Simulation summary

NiFe$_{2}$O$_{4}$(100) [spinel (110)] on GaAs(110)
functional: r²SCAN+rVV10 with HSE06 band edges
valence offset (film less substrate): -1.51 eV
conduction offset (film less substrate): -0.306 eV

CsCl(110) on TlSe(110)
functional: r²SCAN+rVV10 with HSE06 band edges
valence offset (film less substrate): -2.93 eV
conduction offset (film less substrate): 3.14 eV

MgSe(100) on Si(100)
functional: r²SCAN+rVV10 with HSE06 band edges
valence offset (film less substrate): -1.10 eV
conduction offset (film less substrate): 0.326 eV

Fm-3m K2O(111) on P63/mmc GaSe(0001)
functional: r²SCAN+rVV10 with HSE06 band edges
valence offset (film less substrate): 0.977 eV
conduction offset (film less substrate): 2.40 eV

LiOH(001) on InGaP$_{2}$(001) [zincblende (100)]
functional: r²SCAN+rVV10 with HSE06 band edges
valence offset (film less substrate): -3.33 eV
conduction offset (film less substrate): 1.08 eV

monoclinic Ga$_{2}$O$_{3}$(100) on AlInN$_{2}$(010) [wurtzite (10-10)]
functional: r²SCAN+rVV10 with HSE06 band edges
valence offset (film less substrate): -1.76 eV
conduction offset (film less substrate): -0.105 eV

hexagonal CuI(0001)A on WSe$_{2}$(0001)
functional: r²SCAN+rVV10 with HSE06 band edges
valence offset (film less substrate): 0.558 eV
conduction offset (film less substrate): 1.74 eV

ε-GaSe(0001) on SnO(001)
functional: r²SCAN+rVV10 with HSE06 band edges
valence offset (film less substrate): -1.07 eV
conduction offset (film less substrate): 0.472 eV

LiH(100) on rhombohedral MoS$_{2}$(0001)
functional: r²SCAN+rVV10 with HSE06 band edges
valence offset (film less substrate): 0.420 eV
conduction offset (film less substrate): 2.97 eV

CsAgO(110) on ZnSe(110)
functional: r²SCAN+rVV10 with HSE06 band edges
valence offset (film less substrate): 0.960 eV
conduction offset (film less substrate): 1.35 eV

SrS(100) on PbSe(100), lattice match 2
functional: r²SCAN+rVV10 with HSE06 band edges
valence offset (film less substrate): -1.36 eV
conduction offset (film less substrate): 1.75 eV

AgAlS$_{2}$(101) on Y$_{3}$Al$_{5}$O$_{12}$(110)
functional: r²SCAN+rVV10 with HSE06 band edges
valence offset (film less substrate): 2.29 eV
conduction offset (film less substrate): -0.764 eV

Pnma CaTiO3(010) on I4mm BaSrTi2O6(110) [perovskite (100)]
functional: r²SCAN+rVV10 with HSE06 band edges
valence offset (film less substrate): -0.382 eV
conduction offset (film less substrate): 0.239 eV

MgAl$_{2}$O$_{4}$(100) on RbMnF$_{3}$(100)
functional: r²SCAN+rVV10 with HSE06 band edges
valence offset (film less substrate): -0.561 eV
conduction offset (film less substrate): 1.22 eV

Ca$_{4}$Sb$_{2}$O(001) on AgAlTe$_{2}$(101)
functional: r²SCAN+rVV10 with HSE06 band edges
valence offset (film less substrate): 0.792 eV
conduction offset (film less substrate): 0.194 eV

Sr$_{3}$SiO(010) on SrCaSn(100)
functional: r²SCAN+rVV10 with HSE06 band edges
valence offset (film less substrate): 0.403 eV
conduction offset (film less substrate): 0.468 eV

LaAsTe(101) on ZnTe(100)
functional: r²SCAN+rVV10 with HSE06 band edges
valence offset (film less substrate): 0.00879 eV
conduction offset (film less substrate): -1.57 eV

F-43m SiC(110) on Fd-3m Ge(100)
functional: r²SCAN+rVV10 with HSE06 band edges
valence offset (film less substrate): -1.70 eV
conduction offset (film less substrate): -0.150 eV

4H SiC(11$\bar{2}$0) on trigonal SiO$_{2}$(10$\bar{1}$0)
functional: r²SCAN+rVV10 with HSE06 band edges
valence offset (film less substrate): 3.00 eV
conduction offset (film less substrate): -1.72 eV

AlP(110) on CaS(100)
functional: r²SCAN+rVV10 with HSE06 band edges
valence offset (film less substrate): 0.361 eV
conduction offset (film less substrate): -0.769 eV

Na$_{2}$O(110) on CaTiO$_{3}$(001)
functional: r²SCAN+rVV10 with HSE06 band edges
valence offset (film less substrate): -0.260 eV
conduction offset (film less substrate): -0.595 eV

P-3m1 Ge2Sb2Te5(0001) on P-1 HfZrO4(001) [baddeleyite (001)]
functional: r²SCAN+rVV10 with HSE06 band edges
valence offset (film less substrate): 3.21 eV
conduction offset (film less substrate): -1.82 eV

Cu$_{2}$HgGeS$_{4}$(001) on Si(110), lattice match 2
functional: r²SCAN+rVV10 with HSE06 band edges
valence offset (film less substrate): -0.286 eV
conduction offset (film less substrate): -0.319 eV

Zr$_{2}$N$_{2}$S(0001) on CaMg$_{2}$As$_{2}$(0001)
functional: r²SCAN+rVV10 with HSE06 band edges
valence offset (film less substrate): -1.11 eV
conduction offset (film less substrate): -1.52 eV

Sb$_{2}$Te$_{3}$(0001) on SiO$_{2}$(100) (P4$_{3}$2$_{1}$2)
functional: r²SCAN+rVV10 with HSE06 band edges
valence offset (film less substrate): 3.66 eV
conduction offset (film less substrate): -3.72 eV

Ba$_{2}$NF(10$\bar{1}$4) on BaS(100)
functional: r²SCAN+rVV10 with HSE06 band edges
valence offset (film less substrate): 1.47 eV
conduction offset (film less substrate): 0.243 eV

I-42m Cu2ZnSiTe4(001) on Pm-3m SrTiO3(100)
functional: r²SCAN+rVV10 with HSE06 band edges
valence offset (film less substrate): 1.71 eV
conduction offset (film less substrate): -0.746 eV

ZnTe(110) on BaCl$_{2}$(100)
functional: r²SCAN+rVV10 with HSE06 band edges
valence offset (film less substrate): 3.48 eV
conduction offset (film less substrate): -0.739 eV

Sr$_{3}$BiN(110) on KCl(110), lattice match 2
functional: r²SCAN+rVV10 with HSE06 band edges
valence offset (film less substrate): 5.37 eV
conduction offset (film less substrate): -0.500 eV

Ga$_{2}$Se$_{3}$(010) on ScNiSb(110)
functional: r²SCAN+rVV10 with HSE06 band edges
valence offset (film less substrate): -1.02 eV
conduction offset (film less substrate): 0.678 eV

Si(100) on hexagonal GaN(11$\bar{2}$0)
functional: r²SCAN+rVV10 with HSE06 band edges
valence offset (film less substrate): 2.13 eV
conduction offset (film less substrate): 0.0438 eV
measured: the interface of GaN with Si: valence band offset 1.8 eV (in size), conduction band offset 0.5 eV (in size)

Pnma GeS(100) on F-43m ZnTe(110)
functional: r²SCAN+rVV10 with HSE06 band edges
valence offset (film less substrate): 0.334 eV
conduction offset (film less substrate): -0.0110 eV